Calculated properties

LAK on r²SCAN geometries predicts that an O atom (bonded to 2 In and 1 Ga; 3.99 Å from the defect) at an O vacancy holding two H (charge 0; as two H on metals; the missing O was bonded to 1 Ga and 2 Zn; nearest metals Zn at 1.7 Å, Ga at 2.2 Å, Zn at 2.6 Å, Zn at 3.3 Å and Ga at 3.7 Å) in low-density a-InGaZnO4 (ρ = 5.53 g/cm³) (remark: such values missed their lab check; a learned potential made the glass; includes a lasting rearrangement of the glass) has a ¹⁷O quadrupolar coupling constant C_Q of 5.48 MHz.